Calculated properties

With DFT (PBEsol), we obtain for In8NAs7 (R3) a ΔE_f of 0.0 eV atom⁻¹. Calculations on Sr2TaNO3 (Cmcm) with SevenNet-0 (machine-learned potential) yield a ΔE_f of -2.6 eV atom⁻¹. Calculations on ordered Y4CSe0.5S1.5 (C2/m) with DFT (r2SCAN) yield a ΔE_f of -1.5 eV atom⁻¹. With DFT (PBEsol), we obtain for TaB2 (tantalum diboride) (I41/amd) a ΔE_f of -0.7 eV atom⁻¹. In the lab, TaB2 (P6/mmm) shows a formation enthalpy of -209.3 kJ/mol (298 K).